First-principles data

## Fe6CoIr5 (Immm)
r2SCAN meta-GGA results
modulus of the Fe atomic spin moment with SO coupling: 3.32 μ_B
modulus of the Co atomic spin moment with SO coupling: 2.10 μ_B
modulus of the Ir atomic spin moment with SO coupling: 0.96 μ_B
net spin magnetic moment including spin–orbit interaction: 26.30 μB per formula unit

## Mg6IrCu5 (Cmmm)
r2SCAN meta-GGA results
5d-projected electron count per Ir site in the occupied bands: 8.8
iridium 5d band centre (filled states only, Fermi level at zero): -2.29 eV
3d-projected electron count per Cu site in the occupied bands: 9.9
copper 3d band centre (filled states only, Fermi level at zero): -3.17 eV

## C10H10N4OS (P-1)
r²SCAN+rVV10 results
electron effective mass along a direction 12° from [1−10]: 1.2 m0
electron effective mass along a direction 7° from [110]: 5.2 m0
electron effective mass along a direction 4° from the reciprocal axis c*: 14 m0

## PtAuGa (Imm2)
r2SCAN meta-GGA results
volume: 17.3 Å³/atom

## CuNi2F6 (C2/m)
HSE06 hybrid DFT results
theoretical min. direct gap: 4.09 eV

## Ca3Mg4 (I4/mmm)
r2SCAN meta-GGA results
⟨q_Bader⟩(Ca): 1.11 e
⟨q_Bader⟩(Mg): -0.83 e

## Sr2Pt4Sn3Sb (P-4m2)
r2SCAN meta-GGA results
V_zz at the Sr nucleus: -0.80 ×10²¹ V/m²
asymmetry parameter of the electric field gradient at Sr: 0.76
magnitude of the Sr quadrupole coupling constant: 5.89 MHz
highest NQR transition frequency for Sr: 0.933 MHz
V_zz at the Sb nucleus: -15.3 ×10²¹ V/m²
asymmetry parameter of the electric field gradient at Sb: 0.00

## Y2PtSi3 (P6/mmm)
r2SCAN meta-GGA results
G: 74.1 GPa
E: 184 GPa
Poisson coefficient: 0.24
calculated density: 6.49 g/cm^3
bulk modulus −V(∂P/∂V): 111 GPa
universal elastic anisotropy (A_U): 0.35